DFT results

Crystal & Space group & Method & Bulk modulus K [GPa] & measured \\
\hline
Mg₅S₂Se₂Te & No. 119 & PET-OMAD-S+D3(BJ) (machine-learned potential) & 50 & - \\
Al₂BAs₃ & No. 156 & CHGNet 0.3.0 (machine-learned potential) & 63 & - \\
Ba2TiNbO6 & P4/mmm & MACE-MPA-0 (machine-learned potential) & 158 & - \\
simple cubic germanium & - & DFT (PBE) & 68 & Ge (Fd-3m): bulk modulus 77 GPa (298 K) \\
hexagonal GST-124 & No. 166 & rVV10 & 36 & - \\
Co₂ReNbP₂ & No. 31 & PET-OMat-S (machine-learned potential) & 241 & - \\